{"formula": "oxidative attack of H2O2 together with HCl on the Si–Si bond of the silicon model cluster SiH(SiH3)F-SiH3 in water", "case": "3 additional explicit water molecules, 1 M preassociated etchant, stepwise oxidation", "xc": "ωB97M-V/SMD//B3LYP-D4", "remark": "this method missed its lab check", "maximum Gibbs energy rise from the reactants or any minimum to a later transition state at 25 °C [kJ mol⁻¹]": 97.1, "decadic logarithm of the Eyring–Polanyi rate per bond in s⁻¹ at 25 °C with the pre-formed etchant complex at 1 mol dm⁻³": -4.2}